Computed values

The Mg_Hf-Ta_Hf associate in ordered Hf0.5Zr0.5O2 (Pc) (polar orthorhombic phase, Hf and Zr in alternate (001) planes, charge -2, spin 1/2, about C1 symmetry, nucleus: Ta with 7 O at 2.01 to 2.31 Å, part of the defect and with the most spin) was studied in DD-PBE0 on HSE06 geometries (remark: transition-metal guests' couplings missed their lab check; much of the isotropic part may be the PAW potential's error; the PAW potential made test molecules' isotropic parts too large; the orbital term is left out, and may be large; the isotropic part lacks core polarization), where its isotropic ¹⁸¹Ta hyperfine coupling a equals -530 MHz.